Formula	Space group	Theory	Mean Bader basin volume (Ti) [Å³]	Mean Bader basin volume (Sb) [Å³]	Mean Bader basin volume (N) [Å³]
monoclinic Ti₃SbN	C2/m, No. 12	r2SCAN meta-GGA	12.2	27.7	11.4